ZrNbSi4 (Amm2), on the lattice of TiNbSi4 | LAK | density of states within about 0.2 eV of the Fermi level 0.354 states/eV per atom
cubic KTaO<sub>3</sub>, +1.6% biaxial strain parallel to (001), zero out-of-plane strain | GGA-PBEsol | energy relative to the unstrained cell 9.747 meV/atom | mean in-plane stress, positive in tension 7.727 GPa